According to HSE06 hybrid DFT, an added Cl atom (bonded to 1 Ga at 2.41 Å and 1 Zn at 2.46 Å with an angle of 142°; 0.6 Å into the amorphous InGaZnO4 from the interface) at an O vacancy with added 2 Cl (charge 0; 0.9 Å into the amorphous InGaZnO4 from the interface) in a stack of amorphous Al2O3 on amorphous InGaZnO4 (remark: one small model of the interface; includes a wider rearrangement of the stack) has a ground-state IAO charge of Cl of -0.31 e.